DFT results

Compound & Symmetry & Theory & Result \\
\hline
Ba$_{2}$Ni$_{2}$O$_{5}$ & R32 & the RPA on the spins' coupling (on r2SCAN+U's orbitals) & lead of parallel spins by the RPA -93 meV per magnetic atom; coupling across one anion by the RPA -31.2 meV \\
Cs$_{3}$CoFe$_{3}$O$_{8}$ & P1 & the RPA on the spins' coupling (on r2SCAN+U's orbitals) & lead of parallel spins by the RPA -494 meV per magnetic atom \\